Q: What does optB86b-vdW give for a bilayer of WSSe (S-W-Se from the bottom) on WSSe (Se-W-S from the bottom) sliding from AbA BcB to AbA CaC stacking (at +4% biaxial strain, sites lettered from the bottom, anions in capitals) (remark: not checked against measurements; sensitive to the choice of valence shells)?
A: The binding energy between the layers is 24.35 meV Å⁻², the sliding energy barrier is 18.18 meV per unit cell, the sliding energy barrier per unit area is 1.859 meV Å⁻² and the critical shear stress for interlayer sliding is 485 MPa.

Task: estimate the rev-vdW-DF2 result for few-layer MoS2 (N = 3) with an AbA-BcB-CaC stacking pattern (sites lettered from the bottom, anions in capitals) (remark: not checked against measurements; this method probably binds layers somewhat too strongly).
Answer: interlayer binding energy per interface 22.62 meV Å⁻²